Simulation summary

magnesium-doped ZrO₂ in the polar Pca2_1 phase, Mg on 3.12% of cation sites with compensating V_O on 1.56% of O sites, (001) layer, -2% biaxial strain, one quasi-random Zr₃₁MgO₆₃ structure, lowest polarization-inversion path found with no constraint on the path, 32 formula units; r2SCAN (remark: not checked against measurements; the path passes a structure below both polar states); barrier height for polarization switching 27.0 meV per formula unit
single Ga atom on free-standing ML 1H-TaS₂ with one empty S column; rev-vdW-DF2 (remark: the same calculation in r2SCAN+rVV10 missed its lab check); binding strength at the deepest site, measured from the isolated atom (positive if bound) 2.92 eV; E_TS (through-sheet penetration, free atom = 0) -1.71 eV; lowest-energy-site energy with respect to bulk gallium -0.26 eV; energy at the through-sheet saddle point with respect to bulk gallium 0.95 eV; energy of the most strongly bound site measured from the adatom state on the pristine sheet 0.31 eV; saddle-point energy for permeation through the sheet, relative to an adatom on the pristine sheet 1.53 eV